DFT results

formula; system; method; remark; result
interstitial H in amorphous In-Sn-Zn oxide (In:Sn:Zn = 1:1:1); 150-atom sample no. 2; HSE06 (relaxed in HSE06) + transition-state theory with r2SCAN prefactors; "a learned potential made the glass; the activation energy is too high, to judge by measurements on In-Ga-Zn oxides"; "log₁₀(D / cm² s⁻¹) in charge state +1 at 100 °C -19.8; log₁₀(D / cm² s⁻¹) in charge state +1 at 200 °C -16.1; log₁₀(D / cm² s⁻¹) in charge state +1 at 300 °C -13.8; log₁₀(D / cm² s⁻¹) in charge state +1 at 400 °C -12.1"
interstitial H in amorphous In-Ga-Zn oxide (In:Ga:Zn = 2:1:1); mean over samples; HISS + transition-state theory with r2SCAN prefactors; "a learned potential made the glass; the activation energy is too high, to judge by measurements"; "log10 defect diffusivity (cm²/s), 100 °C, EF at conduction band minimum, trapping at q = -1 -19.4; log10 defect diffusivity (cm²/s), 200 °C, EF at conduction band minimum, trapping at q = -1 -15.5"